First-principles data

At the HSE06 level, a neutral Ru vacancy in SrRuSi3 [I4mm] (25-atom cell) shows a density of states within about 0.4 eV of the Fermi level of 0.320 states/eV per atom.
At the PBEsol level, neutral Cu on the Al site (Cu_{Al}) (site 2 of 3) in IrNiCu2Al4 [Cmm2] (periodic cell with 32 atoms) shows a density of states within about 0.4 eV of the Fermi level of 0.235 states/eV per atom.
According to r²SCAN, a Pt-on-Ru substitution (Pt_{Ru}) in Ba2LaRuO6 [R-3] (1/4 substitution) (remark: not the ground state) has a theoretical widest gap near the Fermi level of 0.949 eV and a theoretical gap between filled and empty levels of 0.000 eV.
According to SevenNet-l3i5 (machine-learned potential), a neutral missing Hf atom (v_{Hf}) in MgSc2HfN4 [P2/m] (pure-element reservoirs, 32-atom supercell) has a formation energy of 9.8 eV.
According to SevenNet-0 (machine-learned potential), CoVO4 [Cmcm] has a volume of 11 Å³ per atom.
At the PBEsol0 level, a neutral missing Mo atom (v_{Mo}) (next to 4 S and 2 Se) in WMo3S3Se5 [Cm] (periodic cell with 24 atoms) shows a theoretical widest gap near the Fermi level of 1.119 eV and a theoretical gap between filled and empty levels of 1.119 eV.
At the WC level, a Si-on-Al substitution (Si_{Al}) in La3TiAlS7 [P6_3] (1/4 substitution) shows a density of states within about 0.4 eV of the Fermi level of 0.316 states/eV per atom, a spin polarisation near the Fermi level of 20.71 %, a net spin moment of the cell of 6.455 μB and a largest spin moment on one atom of 1.398 μB.
At the r²SCAN level, a (001) thin film of TiCoGa2 (film thickness ~9 Å, plane indexed on the ordered lattice, In replacing the outermost Ga atoms) shows a density of states within about 0.2 eV of the Fermi level of 0.417 states/eV per atom.
According to r²SCAN+SOC, a Si-on-Sn substitution (Si_{Sn}) (site 2 of 3) in ordered Sn0.6Ge0.4 [F222] (1/18 substitution) has a density of states within about 0.4 eV of the Fermi level of 0.057 states/eV per atom.
According to optB88-vdW, the Pt2ZnSi2(110) surface [C2/m] (16.5-Å-thick slab) (remark: doubtful: it includes the strain energy of another functional's geometry) has a surface energy of 1.5 J/m².
According to r²SCAN, a Br-on-O substitution (Br_{O}) (site 2 of 4) in α-Cu3V2O8 (1/16 substitution) has a substitution energy of 2.2 eV.
At the PBEsol level, Pt3Al2 [P6_3/mmc] shows a volume of 16 Å³ per atom.